First-principles data

- hexagonal Cu3Ta7O19 in P6_3/m: r2SCANh E_f -2.7 eV atom⁻¹